DFT results

Crystal	Space group	Method	Remark	Magnetic moment per atom [Bohr magnetons per atom]
Rh2GeS3	P21	GGA-PBE	-	0.00
Li3PSe4	P-43m	HSEsol	-	0.00
Li<sub>2</sub>MgZrO<sub>4</sub>	P2/c, monoclinic	r²SCAN	-	0.00
magnesium tin nitride	I4<sub>1</sub>/amd, tetragonal	r²SCAN	-	0.00
Ta<sub>3</sub>FeB<sub>3</sub>	Cmcm, orthorhombic	r²SCAN	-	0.00
InGa<sub>2</sub>AlSb<sub>4</sub>	I-4, tetragonal	r²SCAN	-	0.00
bismuth(III) chloride	Pnma, orthorhombic	GGA-PBE	-	0.00
CsKCuP	Ama2, orthorhombic	r²SCAN	-	0.00
La<sub>2</sub>FeReN<sub>5</sub>	P4/mcc, tetragonal	r²SCAN	-	0.24
CuMnF<sub>4</sub>	C2/m, monoclinic	r2SCAN+rVV10	-	0.67
TlFeS<sub>2</sub>	Cc, monoclinic	r²SCAN	-	0.00
Ti3HC2O2	P-3m1	GGA-PBE	-	0.00
Cs2PdI2Cl4	I4/mmm	GGA-PBE	-	0.00
K<sub>2</sub>PtF<sub>4</sub>	P4/mmm, tetragonal	r2SCAN+rVV10	-	0.00
RbCoCrF6	F-43m	r2SCAN+U	-	0.67
K<sub>4</sub>MnMo<sub>3</sub>O<sub>12</sub>	P1, triclinic	r2SCAN+U	-	0.00
Pt6Be2Al7	R-3	r²SCAN	-	0.00
SrNi<sub>5</sub>GeSi<sub>2</sub>	Cmcm, orthorhombic	r²SCAN	-	0.00
Rb4ScCr2F12	I41md	r2SCAN+U	-	0.00
Cl2O	I41/amd	rev-vdW-DF2	-	0.00
Au<sub>3</sub>SeBr	R3m, rhombohedral	r2SCAN+D4	-	0.00
CsCl-type barium monotelluride	-	HSEsol	-	0.00
LiY<sub>3</sub>Mg<sub>3</sub>Al<sub>2</sub>	P-62m, hexagonal	GGA-PBE	-	0.00
Mn<sub>2</sub>V<sub>2</sub>O<sub>9</sub>	Immm, orthorhombic	r2SCAN+U	the magnetic order is undecided	0.46